Computed values

1. SnMo2O8 (space group P2/c), temperature: 300, mass of: Mo, mass: 183.8: Boltzmann equation in the hybrid HSE06, with Mo's mass set to 183.8 coherence fraction κC/κL at 300 K (HSE06 phonon BTE, one element's mass changed) 5.53 %, relative contribution of four-phonon processes to the scattering of heat-carrying modes at 300 K, from the HSE06 Boltzmann transport equation with the atomic mass of one element modified 5.7 %, phonon mean free path at 50% cumulative lattice thermal conductivity at 300 K (BTE, HSE06, one element's mass changed) 60.1 nm, a-axis lattice thermal conductivity at 300 K (BTE, HSE06, atomic mass of one element modified) 6.15 W/m-K, BTE-calculated LTC along the b axis at 300 K using the HSE06 hybrid functional with one element assigned a different mass 5.00 W/m-K, c-axis κL at 300 K (HSE06, phonon BTE, one element's mass modified) 6.86 W/m-K